DFT results

Crystal & Space group & Theory & Remark & Result \\
\hline
lanthanum manganese cobalt arsenide La2MnCo3As4 & P-4m2 & r2SCAN & metallic, and in good metals electrons carry most of the heat & B/G 1.63; longitudinal sound velocity 4.87 km s⁻¹; transverse acoustic velocity 2.83 km s⁻¹; mean sound speed 3.14 km s⁻¹; θ_Debye 360 K; theoretical minimum κL 0.87 W/m-K \\
rubidium strontium cadmium fluoride Rb3SrCd2F9 & P-3m1 & r2SCAN & - & principal component of the electric field gradient at the strontium site -3.15 ×10²¹ V/m²; η of the EFG at Sr 0.00; modulus of the strontium nuclear quadrupole coupling e²Qq/h 23.3 MHz; position of the highest-frequency peak in the strontium NQR spectrum 3.88 MHz; principal component of the electric field gradient at the cadmium site 0.63 ×10²¹ V/m²; η of the EFG at Cd 0.00 \\